Calculated properties

An Al-for-Zr substitution (AlZr) in ZrTiO₄ (space group P2/c) (in the growth that favours it most) was studied in r²SCAN with HSE06 band edges (remark: further charges may be stable), where its formation energy with Fermi level at valence band top (charge -1) equals 3.98 eV.
The H interstitial (Hᵢ) in α-BeCl₂ (space group Ibam) (in the growth that favours it most) was studied in r²SCAN+rVV10 with HSE06 band edges (remark: further charges may be stable), where its formation energy with Fermi level at valence band top (charge +1) equals -0.60 eV, its formation energy with Fermi level at valence band top (charge 0) equals 3.14 eV and its formation energy with Fermi level at valence band top (charge -1) equals 6.78 eV.
Within r²SCAN+rVV10, the (010) surface of La6PS5 (space group C2/m) (ending in La2S2 over La2PS) is found to have a surface energy of 1.19 J/m2.
A Mg-for-Al substitution (MgAl) in CaAl₄O₇ (space group C2/c) (site 8f at 0.12 0.44 0.74) was studied in r²SCAN with HSE06 band edges (remark: further charges may be stable), where its unpaired electrons (charge 0) equals 1 and its unpaired electrons (charge -1) equals 0.00.
Within r²SCAN+rVV10 with HSE06 band edges, F on Se's site in K2ThSeS2 (space group C2/m) (in the growth that favours it most) (remark: further charges may be stable) is found to have a formation energy with Fermi level at valence band top (charge +1) of -1.96 eV.
Within r²SCAN+rVV10 with HSE06 band edges, interstitial H in 2H-WS2 (space group P63/mmc) is found to have a transition level above valence band (+1/0) of 1.01 eV and a transition level below conduction band (+1/0) of 0.65 eV.
Within DFT-HSE06, O on N's site next to O on N's site in Si2N2O (space group Cmc21) (remark: the host may rearrange around O_N–O_N(0)) is found to have a binding energy (positive if they attract) (Fermi level at mid-gap) of -0.53 eV and a binding energy (positive if they attract) (between neutral defects) of 2.20 eV.
Within DFT-HSE06, a N antisite on the In site (NIn) in zinc-blende InN is found to have a transition level above valence band (+2/+1) of 0.45 eV, a transition level below conduction band (+2/+1) of 0.02 eV, a transition level above valence band (+1/0) of 0.47 eV and a transition level below conduction band (+1/0) of 0.00 eV.